Simulation summary

Compound & Space group & Theory & Density of states at the Fermi level with spin-orbit coupling [per eV per atom] \\
\hline
PdIrRe$_6$ & P$\bar{6}$m2, #187 & r²SCAN & 0.47 \\